{"formula": "Pb-substituted Ruddlesden-Popper Sr₃Ti₂O₇ (4 Pb on Sr sites per 2 f.u.)", "case": "lowest arrangement found, stress-free, space group P-1, the ideal Ruddlesden-Popper cell's axes a ≤ b", "xc": "DFT-LDA", "remark": "the same calculation in r2SCAN+rVV10 missed its lab check; functionals give different space groups", "soft-mode frequency along a [cm-1]": 131, "soft-mode frequency along b [cm-1]": 115, "soft-mode frequency along c [cm-1]": 51, "soft-mode share of the ionic permittivity along a": 0.55, "soft-mode share of the ionic permittivity along b": 0.10, "soft-mode share of the ionic permittivity along c": 0.50}
{"formula": "rutile TiO2", "case": "(001) film clamped to the lattice of MoO2, space group I-4, the ideal rutile cell's axes a ≤ b", "xc": "r²SCAN+rVV10", "remark": "this method missed its lab check; r2SCAN+rVV10 missed a lab check of how strain shifts anatase's soft mode; undoped rutile TiO2 comes out much too soft", "soft-mode frequency along a [cm-1]": 133, "soft-mode frequency along b [cm-1]": 133, "soft-mode frequency along c [cm-1]": 199, "soft-mode share of the ionic permittivity along a": 0.51, "soft-mode share of the ionic permittivity along b": 0.51, "soft-mode share of the ionic permittivity along c": 0.67}
{"formula": "Ruddlesden-Popper Sr2TiO4", "case": "(001) film at +3% biaxial strain, space group Aea2, the ideal Ruddlesden-Popper cell's axes a ≤ b", "xc": "DFT (PBEsol)", "remark": "the same calculation in r2SCAN+rVV10 missed its lab check; functionals give different space groups; the cell is polar, so this may be a frozen ferroelectric's response; r2SCAN+rVV10 missed a lab check of how strain shifts anatase's soft mode", "soft-mode frequency along a [cm-1]": 112, "soft-mode frequency along b [cm-1]": 112, "soft-mode frequency along c [cm-1]": 211, "soft-mode share of the ionic permittivity along a": 0.45, "soft-mode share of the ionic permittivity along b": 0.45, "soft-mode share of the ionic permittivity along c": 0.33}
{"formula": "perovskite KTaO3", "case": "stress-free, space group Pm-3m, pseudocubic axes a ≤ b ≤ c", "xc": "r²SCAN+rVV10", "remark": "this method missed its lab check; the soft mode is very sensitive to the pseudopotentials", "soft-mode frequency along a [cm-1]": 89, "soft-mode frequency along b [cm-1]": 87, "soft-mode frequency along c [cm-1]": 87, "soft-mode share of the ionic permittivity along a": 0.95, "soft-mode share of the ionic permittivity along b": 0.96, "soft-mode share of the ionic permittivity along c": 0.96}
{"formula": "8-formula-unit SrTiO₃ perovskite supercell with 1 Na substituted for Sr and 1 F for O", "case": "zero-stress geometry with Cm symmetry, lowest-energy atomic arrangement found, axes chosen so that a_pc ≤ b_pc ≤ c_pc", "xc": "r²SCAN+rVV10", "remark": "this method missed its lab check; the cell is polar, so this may be a frozen ferroelectric's response; omits the quantum motion that keeps real SrTiO3 non-polar", "soft-mode frequency along a [cm-1]": 49, "soft-mode frequency along b [cm-1]": 49, "soft-mode frequency along c [cm-1]": 99, "soft-mode share of the ionic permittivity along a": 0.17, "soft-mode share of the ionic permittivity along b": 0.17, "soft-mode share of the ionic permittivity along c": 0.82}
{"formula": "perovskite (SrTiO₃)_8 containing 5 substitutional Ca at Sr positions", "case": "single SQS, zero stress, space group Pm, pseudocubic axes a ≤ b ≤ c", "xc": "DFT (PBEsol)", "remark": "the same calculation in r2SCAN+rVV10 missed its lab check; the perovskite cell's tilts and polarity may come from its cation order; the cell is polar, so this may be a frozen ferroelectric's response; omits the quantum motion that keeps real SrTiO3 non-polar", "soft-mode frequency along a [cm-1]": 70, "soft-mode frequency along b [cm-1]": 79, "soft-mode frequency along c [cm-1]": 97, "soft-mode share of the ionic permittivity along a": 0.94, "soft-mode share of the ionic permittivity along b": 0.20, "soft-mode share of the ionic permittivity along c": 0.13}
{"formula": "anatase TiO₂ with 5 Ti replaced by Ge in a supercell of 8 formula units", "case": "SQS, no configurational averaging, zero stress, space group: P2, axes: ideal anatase cell, a ≤ b", "xc": "DFT (PBEsol)", "remark": "the same calculation in r2SCAN+rVV10 missed its lab check", "soft-mode frequency along a [cm-1]": 295, "soft-mode frequency along b [cm-1]": 295, "soft-mode frequency along c [cm-1]": 320, "soft-mode share of the ionic permittivity along a": 0.30, "soft-mode share of the ionic permittivity along b": 0.30, "soft-mode share of the ionic permittivity along c": 0.11}
{"formula": "defective CaTiO₃ in the perovskite structure with 1 O vacancy and 2 Ti-site Ga per 8 f.u.", "case": "lowest-energy configuration found, zero stress, space group Pm, pseudocubic axes with a ≤ b ≤ c", "xc": "DFT-LDA", "remark": "the same calculation in r2SCAN+rVV10 missed its lab check; the cell is polar, so this may be a frozen ferroelectric's response", "soft-mode frequency along a [cm-1]": 120, "soft-mode frequency along b [cm-1]": 139, "soft-mode frequency along c [cm-1]": 102, "soft-mode share of the ionic permittivity along a": 0.15, "soft-mode share of the ionic permittivity along b": 0.15, "soft-mode share of the ionic permittivity along c": 0.29}